compound; system; method; remark; result
Zr(NEtMe)4 adsorbed on hydroxylated bixbyite In2O3(111), with 3.4 bridging OH per nm²; coverage 0.56 per nm², intact; r2SCAN+rVV10; "at best metastable, as a reacted form is lower in r2SCAN+rVV10; a bond of the surface opens"; "shortest N-In bond length between adsorbate and surface 2.42 Å; shortest Zr-O bond length between adsorbate and surface 2.17 Å; shortest O-H···N hydrogen bond length, from surface H to acceptor N 1.67 Å; largest change in Zr–N bond distance upon adsorption 0.298 Å; largest change in C–N bond distance upon adsorption 0.030 Å; largest change in C–H bond distance upon adsorption -0.015 Å"
SiMe3(NMe2) adsorbed on bare InAs(110); molecularly adsorbed at 0.64 per nm²; r2SCAN+rVV10; -; "shortest N-In bond length between adsorbate and surface 2.41 Å; largest change in Si–N bond distance upon adsorption 0.080 Å; largest change in C–N bond distance upon adsorption 0.031 Å; largest change in Si–C bond distance upon adsorption -0.020 Å"